formula; space group; theory; result
tetragonal Np2Rb3O5F2; I4/mmm, tetragonal; hybrid DFT (HSE06); calculated smallest direct band-gap energy E_g,dir 2.67 eV
monoclinic ordered CsBr0.4Cl0.6; C2/m, monoclinic; r2SCAN+rVV10; calculated smallest direct band-gap energy E_g,dir 5.01 eV
Ga2SnBr6; R3; hybrid DFT (HSE06); "calculated smallest direct band-gap energy E_g,dir 3.18 eV; calculated electronic band gap E_g with SOC included 3.11 eV; calculated lowest direct energy gap with spin–orbit effects 3.11 eV"
rhombohedral VPbLi2Cl6; R3, rhombohedral; hybrid DFT (HSE06); "calculated smallest direct band-gap energy E_g,dir 3.81 eV; calculated electronic band gap E_g with SOC included 3.12 eV"
monoclinic In2BaP2; P2_1/m, monoclinic; hybrid DFT (HSE06); "calculated smallest direct band-gap energy E_g,dir 0.95 eV; calculated electronic band gap E_g with SOC included 0.95 eV"
monoclinic IrFrF6; C2/m, monoclinic; hybrid DFT (HSE06); calculated smallest direct band-gap energy E_g,dir 1.99 eV
monoclinic MoTi2Ba3O9; C2/m, monoclinic; hybrid DFT (HSE06); calculated smallest direct band-gap energy E_g,dir 0.78 eV
Hg2PuF8; C2; DFT (r2SCAN); "calculated smallest direct band-gap energy E_g,dir 1.68 eV; calculated electronic band gap E_g with SOC included 1.53 eV"
C8H17BrN2; P21; hybrid DFT (HSE06); "calculated smallest direct band-gap energy E_g,dir 6.14 eV; calculated electronic band gap E_g with SOC included 6.05 eV"
cubic InAgFr2F6; Fm-3m, cubic; hybrid DFT (HSE06); "calculated smallest direct band-gap energy E_g,dir 4.11 eV; calculated electronic band gap E_g with SOC included 4.05 eV; calculated lowest direct energy gap with spin–orbit effects 4.05 eV"
monoclinic C8H20Br4N2Pb; P2_1/c, monoclinic; hybrid DFT (HSE06); "calculated smallest direct band-gap energy E_g,dir 3.23 eV; calculated electronic band gap E_g with SOC included 2.31 eV; calculated lowest direct energy gap with spin–orbit effects 2.31 eV"
monoclinic MoNaF4; P2_1/c, monoclinic; hybrid DFT (HSE06); calculated smallest direct band-gap energy E_g,dir 4.05 eV
triclinic RuPdAg2F8; P-1, triclinic; hybrid DFT (HSE06); calculated smallest direct band-gap energy E_g,dir 2.21 eV
rhombohedral FeMg2BiO6; R3, rhombohedral; hybrid DFT (HSE06); "calculated smallest direct band-gap energy E_g,dir 2.60 eV; calculated electronic band gap E_g with SOC included 2.62 eV"
monoclinic UO2(C2O4)·3H2O; P2_1/c, monoclinic; r2SCAN+rVV10; "calculated smallest direct band-gap energy E_g,dir 2.53 eV; calculated electronic band gap E_g with SOC included 2.25 eV"
monoclinic BaMn2O9P2; C2, monoclinic; GW (G0W0 from r2SCAN); "calculated smallest direct band-gap energy E_g,dir 3.80 eV; calculated electronic band gap E_g with SOC included 3.71 eV; energy separation between the spin-up and spin-down valence band maxima 1.11 eV; abs(E_CBM↑ − E_CBM↓) 1.11 eV; QP weight at the VBM 0.72; quasi-particle pole strength at the conduction band bottom 0.72"